Computed values

When O replacing N in InAl$_{7}$N$_{8}$ (space group Cm, no. 8) (an ordered alloy, on the 4b site with 3 Al + 1 In neighbours at a mean 1.92 Å) is calculated with DFT (r2SCAN), the Bader charge of the O atom (defect charge +1) is -1.69 e. When a Zn atom (with a share of the trapped electrons; neighbours O at 1.93, 2.00 and 2.00 Å; nearest metal In at 2.49 Å; 2.43 Å from the defect) at interstitial H (charge -1; as a hydroxyl; nearest metals Zn at 2.4 Å, In at 2.7 Å, In at 2.8 Å, Zn at 2.9 Å and In at 2.9 Å) in amorphous InGaZnO4 of low density (4.75 g/cm³) is calculated with r2SCAN ΔSCF (remark: not checked against measurements; a learned potential made the glass; metals trap two of the electrons, and in HSE06 such forms are almost never as stable as charge +1; includes a lasting rearrangement of the glass; without the cell's charged background, about 0.2 eV higher per unit of positive charge), the core-level Zn 2p binding-energy shift (relative to its element's mean in the defect-free film) is -0.34 eV. When the dissociation of SbOCl$_{2}$ into SbCl$_{2}$ and O in the gas phase is calculated with PBE0-D3(BJ)//ωB97X-D3(BJ) (remark: not checked against measurements), the bond dissociation energy at 0 K is 2.93 eV. When gaseous HfF⁺ (singlet, cation of: hafnium monofluoride) is calculated with r2SCAN-D4//ωB97X-D3(BJ), the electronic energy of the triplet relative to the singlet is 0.08 eV. We ran PBEsol on r2SCAN+rVV10 geometries on a free-standing (100) film of 8 cation layers cut from tetragonal (P42/nmc) ZrO2 (indexed on a 3.6 × 3.6 × 5.2 Å cell, with 3 HF taken up on each face per 37 Å² cell) (remark: not checked against measurements; it may have no barrier to the lower form; sensitive to the arrangement of H; only metastable) and found that its magnitude of the difference between its faces' vacuum levels is 0.26 eV. We ran DFT (r2SCAN) on ordinary-density a-SiO$_{2}$ from a bond-switching model, with one extra In atom (charge +1, Fermi level at mid-gap, mean over cells' lowest sites) (remark: not checked against measurements; the glass is a bond-switching model) and found that its solution energy (against bulk In) is 0.40 eV and its solution energy (against a free In atom) is -2.00 eV. When the gas-phase reaction GaMe3(PMe3) → GaMe3 + PMe3 is calculated with a collision-limit estimate on PBE0-D3(BJ) (remark: not checked against measurements), the log10 of an upper bound on the high-pressure rate constant in s⁻¹ (200 °C) is 9.3, the log10 of an upper bound on the high-pressure rate constant in s⁻¹ (300 °C) is 10.8 and the log10 of an upper bound on the high-pressure rate constant in s⁻¹ (400 °C) is 11.8. We ran rev-vdW-DF2//PBE0-D3(BJ) on the gas-phase reaction Mo2O4F4 → 2 MoO2F2 (remark: not checked against measurements) and found that its dissociation enthalpy at 298 K is 36.8 kJ/mol.